First-principles data

compound  symmetry  case  method  remark  result
Ga<sub>8</sub>Mg<sub>3</sub>As<sub>10</sub>  P3m1  -  r2SCAN  -  energy relative to competing phases 50 meV atom⁻¹
LiAsN<sub>2</sub>  I-42d  start: r²SCAN  G0W0 from r2SCAN  -  lowest direct r2SCAN+G0W0 bandgap 5.52 eV; lowest direct bandgap relative to the fundamental bandgap (one-shot GW from r2SCAN) 0.00 eV
Sn<sub>2</sub>AgRh<sub>5</sub>  Cmmm  -  r2SCAN  -  formation energy per atom -0.23 eV per atom
ZnIr<sub>2</sub>KGe<sub>2</sub>  P4/nmm  -  r2SCAN+rVV10  -  density 8.75 g cm⁻³; energy relative to competing phases 227 meV atom⁻¹; energy of cohesion 4.42 eV per atom; density of states at the Fermi level 0.36 per eV per atom
Cu<sub>6</sub>La<sub>2</sub>Ca(30-32) surface  P6/mmm  -  r2SCAN  -  work function 3.04 eV
Nb<sub>2</sub>TiB<sub>6</sub>  R-3m  -  r2SCAN  -  atomic volume 9.4 Å^3/atom
VCo3Cu  R-3m  -  r2SCAN  the magnetic order is undecided  total magnetic moment per atom 0.00 μ_B/atom
Sn<sub>2</sub>CoZr<sub>3</sub>Y<sub>3</sub>  P-62m  -  r2SCAN  -  shear modulus 43 GPa; modulus of elasticity 109 GPa
TiAlSbO<sub>6</sub>  P4<sub>2</sub>nm  -  HSE06  -  theoretical smallest direct band-gap energy E<sub>g</sub>,dir 3.36 eV; theoretical fundamental gap including spin–orbit effects 3.36 eV
MgCl2·2H2O  C2/m  -  r2SCAN+rVV10  -  shear modulus 13 GPa; modulus of elasticity 34 GPa
Hg2CdTe3  Cc  -  r2SCAN+rVV10  -  atomic volume 34.7 Å^3/atom
SnPbSeS  Cm  -  vdW-DF3-opt2  -  exfoliation energy 30.6 meV/Å^2